Computed values

rhombohedral Pd5Sn (R32)
functional: PBEsol
cell volume per atom: 15 A^3/atom